Computed values

Task: estimate the optB88-vdW//rev-vdW-DF2 result for the reaction Ru(CH3)Cp(CO)2* + O* → Ru(cyclo[CCHCHCHCH])(CH3)(CO)2* + OH* on Ru(0001) (remark: this method puts whole depositions too far uphill).
Answer: reaction energy (each species adsorbed separately) -0.68 eV

Q: What does RPBE//rev-vdW-DF2 give for the Langmuir–Hinshelwood step cyclo[C(CCH)CHCH(O)CHCHCH](a) + O(a) → cyclo[C(CC)CHCH(O)CHCHCH](a) + OH(a) over Mo(111) (remark: not checked against measurements)?
A: The reaction energy (each species adsorbed separately) is -0.20 eV.